First-principles data

1. Ca4GeP [P4/mmm], Sc_{Ca} center, 1 out of 16: r2SCAN+SOC electronic density of states near the Fermi level (within about 0.4 eV) 0.411 states/eV per atom
2. RuCo2Ag [P3m1], (11-20) surface, 3.9 Å film: SevenNet-0 (machine-learned potential) surface energy γ 1.9 J/m2
3. InGa3Al2P6 (100) surface [C2], 11.7 Å thick: DFT-PBEsol surface energy γ 0.9 J/m2
4. ordered Sn0.5Ge0.5 [Pmma]: DFT (r2SCAN) calculated bandgap energy 0.0 eV
5. RbKPdBr4 [Pmmm], Na_{Rb} center, 1 out of 8: DFT-PBEsol substitution energy 0.7 eV
6. Cu8Sb [I4/mmm], neutral V_{Cu} center (next to 11 Cu and 1 Sb), 27-atom host supercell, Cu-rich regime: MACE-MPA-0 (machine-learned potential) formation enthalpy 0.9 eV
7. Au3In2Sb [Cmcm]: v2-sregTM calculated bandgap energy 0.0 eV
8. Ru2Pt2NiAl5 [P4/mmm]: DFT-PBEsol (remark: without LO-TO splitting) maximum zone-center phonon frequency (no LO-TO splitting) 398 cm⁻¹
9. YIrBi [P-62m], (10-10) surface, 13.1 Å film: r2SCAN+SOC workfunction 3.2 eV
10. AuCuZn2 (100) surface [Pmmn], 11.0 Å thick: DFT-PBEsol electronic density of states near the Fermi level (within about 0.2 eV) 0.337 states/eV per atom
11. ordered Sr0.5Ca0.5LaAgTe3 [Pm]: DFT-PBEsol compression modulus 39 GPa
12. Ag3CdBi8S15 [Cm], far configuration: DFT (r2SCAN) (remark: doubtful: the reference from which the result counts may be unsound) pair interaction energy (negative = attractive) 0.177 eV
13. MoPd6Al [P4/mmm], Pb_{Mo} center, 1 out of 4: DFT (LDA) electronic density of states near the Fermi level (within about 0.4 eV) 0.663 states/eV per atom, M_tot per cell 0.005 μB, largest single-site spin moment (m_max) 0.001 μB
14. Nb4V3MoCr16 [P-43m]: DFT (r2SCAN) theoretical density 7.698 g/cm3, mean NN distance 2.528 angstrom, lattice constant a 6.792 angstrom, average nearest-neighbor distance around V (CN = 16) 2.842 angstrom, average nearest-neighbor distance around Mo (CN = 16) 2.861 angstrom
15. LaRh2NiGa4 [R-3m]: DFT (r2SCAN) lattice constant a 4.198 angstrom, cell parameter along the c axis 26.66 angstrom
16. hexagonal YSi2 (10-11) surface, 13.1 Å thick: hybrid DFT (HSE06) calculated bandgap energy 0.0 eV; vs experimental value: bulk YSi2 (phase not stated): band gap 0 eV (metallic, no gap)
17. Sc2Mn2CSi2 (100) surface [I4/mmm], 9.4 Å thick: DFT-PBEsol surface energy γ 1.9 J/m2
18. Nb2Te [P4/nmm], two-dimensional crystal, N = 2 layers: r2SCAN+D3(BJ)-ATM workfunction 3.8 eV
19. RhPt8Pd2 (001) surface [C2/m], 5.9 Å thick: hybrid DFT (HSE06) calculated bandgap energy 0.0 eV
20. InNbO4 [P2/c], (010) surface, 5.8 Å film: SCAN+rVV10 (remark: doubtful: it includes the strain energy of another functional's geometry) surface energy γ 1.0 J/m2
21. ordered SnSi1.5Ge0.5C2 (010) surface [Imm2], 6.9 Å thick: DFT (r2SCAN) workfunction 4.9 eV
22. K3In2Br5 [I4/mmm], neutral In-on-K antisite (site 1 of 2), 30-atom cell, from the pure elements: AM05 (remark: doubtful: it includes the strain energy of another functional's geometry) formation enthalpy 2.4 eV
23. Sc3VRu4 [P4/mmm]: PET-OMat-S (machine-learned potential) elastic tensor component C44 52.27 GPa, Poisson's ratio (Voigt–Reuss–Hill average) 0.315, isotropic aggregate VP 5.618 km/s, shear sound speed (polycrystalline) 2.922 km/s, Debye characteristic temperature from elastic data 388.2 K
24. NbW3Mo6 (010) surface [P21/m], 4.4 Å thick: DFT-PBEsol calculated bandgap energy 0.0 eV